DFT results

DFT (PBEsol) run on monoclinic ZrGe3Si2N8 in C2 finished: mean bond length between the Zr site and its 4 nearest neighbours = 2.035 Å